Computed values

Calculations on Zn₄Se₃ (space group R3̄m) with r²SCAN+D3(BJ) yield a cell volume per atom of 18.9 Å3/atom.